DFT results

With HSE06, we obtain for C_Si–H complex near the SiO2/4H-SiC(11-20) interface (0.9 Å into the 4H-SiC from interface 1) (remark: one site in one model; not checked against measurements) an E_bind(H) w.r.t. H_i 6.8 Å into 4H-SiC, positive if bound, EF at VBM(4H-SiC) of 2.47 eV, a H trapping energy relative to the H interstitial 6.8 Å into 4H-SiC (positive = bound), EF at the gap center of 4H-SiC of 2.47 eV and an E_bind(H) w.r.t. H_i 6.8 Å into 4H-SiC, positive if bound, EF at CBM(4H-SiC) of 2.57 eV.